First-principles data

Pt3B (Imma, no. 74) by r²SCAN -> formation energy -0.2 eV/atom
TlPaF6 (R-3m, no. 166) by r²SCAN -> formation energy -3.5 eV/atom